Computed values

Q: What does SevenNet-l3i5+D3(BJ) (machine-learned potential) give for BaZrSi2O7 (space group Imma)?
A: The lowest Γ-point phonon frequency excluding acoustic modes (imaginary reported as negative) is -128.7 cm^-1.

Task: estimate the PW91 result for a 2D slab of tin monosulfide.
Answer: ionization potential 4.81 eV

Task: estimate the DFT (PBEsol) result for ScTi2FeO6 (space group R3).
Answer: mean atomic volume 10.5 A^3/atom

Task: estimate the SevenNet-0 (machine-learned potential) result for Ru2Co3Cu5 (space group P-6m2).
Answer: mean atomic volume 12.1 A^3/atom

Task: estimate the DFT (PBEsol) result for cobalt aluminide (space group P2_13) (remark: without LO-TO splitting).
Answer: highest Γ-point phonon frequency 418 cm^-1

Q: What does SevenNet-0 (machine-learned potential) give for Tl2Ga2P2SbAs (space group Pmm2) (remark: doubtful: it relaxed to a cell whose proportions differ from the given one's by over 8%)?
A: The mean atomic volume is 28.0 A^3/atom.

Task: estimate the PET-OMat-S (machine-learned potential) result for NbWSi4 (space group Amm2) (under biaxial strain of +1.5% in the (010) plane).
Answer: mean atomic volume 14.7 A^3/atom

Q: What does BLYP give for Mg2TiGeO6 (space group R3) (+1% biaxial strain in (0001), no Poisson relaxation)?
A: The conduction-band effective mass is 1.26 m₀.

Q: What does DFT (PBE) give for K2TaNbO6 (space group P4mm) (+1.6% biaxial strain in the (001) plane)?
A: The lattice parameter along the a axis is 4.076 Å, the lattice parameter c is 8.088 Å, the ρ_calc is 5.538 g/cm³, the average nearest-neighbour interatomic distance is 2.145 Å, the shortest O nearest-neighbour distance is 1.902 Å and the longest O bond length in the first coordination shell is 2.040 Å.

Task: estimate the SCAN result for CdSn2Se2Te (space group C2/c) (ordered C2 structure with 56% unlike-atom pairs) (remark: doubtful: it includes the strain energy of another functional's geometry).
Answer: E_form -0.35 eV atom⁻¹

Task: estimate the DFT (PBE) result for cubic cesium tin bromide (space group Pm-3m) (uniaxially strained by -1% along [110]).
Answer: conduction-band effective mass 0.14 m₀

Task: estimate the DFT (PBEsol) result for LuInO3 (space group R-3c).
Answer: mh* (harmonic average over directions) 0.701 m₀

Q: What does PET-OMAD-S (machine-learned potential) give for TaTiC2 (space group R-3m) (uniaxially strained by -2.4% along [1-100])?
A: The ΔE vs. the undeformed cell is 7.111 meV per atom and the applied uniaxial stress (σ > 0 for tension) is -9.341 GPa.

Task: estimate the hybrid DFT (HSE06) result for lanthanum oxytelluride (space group I4/mmm) (under biaxial strain of +1% in the (001) plane).
Answer: calculated Eg (direct) 3.087 eV

Q: What does DFT (PBEsol) give for WSiC2 (space group P3m1) (+0.5% uniaxial strain along [11-20])?
A: The average DOS within approximately ±0.2 eV of the Fermi level is 0.342 states/eV per atom.

Q: What does DFT (PBEsol) give for AuBiTe2 (space group P3m1)?
A: The mean atomic volume is 35.5 A^3/atom.